Computed values

| crystal | case | functional | remark | initial mean ICOHP of intact Pt–Pt backbonds, surface Pt later bonded to 1 added I [eV] | ICOHP_avg,after of retained Pt–Pt back bonds for surface Pt coordinated by 1 added I [eV] |
|---|---|---|---|---|---|
| I-covered Pt(111) at a coverage of 3.7 I atoms/nm², starting from the clean surface | cell area 0.80 nm² | r²SCAN+rVV10 | from a provisional projection; r2SCAN+rVV10's magnetism here may be an artefact | -1.08 | -1.04 |